DFT results

| Formula | Case | Method | Remark | Average Mg nearest-neighbor distance [angstrom] | d_min(Mg–NN) [angstrom] | Longest bond length around Mg [angstrom] | Mg displacement from the substitutional site [angstrom] | Average nearest-neighbor distance of the replaced atom in the undoped crystal [angstrom] | Mean Δa/a0 (free cell) [%] |
|---|---|---|---|---|---|---|---|---|---|
| crystalline Si₃Ge (P-4m2) with 7.5×10²⁰ cm⁻³ of Mg impurities at 2.08% Si-site occupancy | ordered alloy host, neutral periodic dopants, site surrounded by 2 Si and 2 Ge, undoped r2SCAN lattice kept, Wyckoff site symmetry mm2 | r2SCAN | not checked against measurements | 2.550 | 2.545 | 2.556 | 0.04 | 2.379 | 0.266 |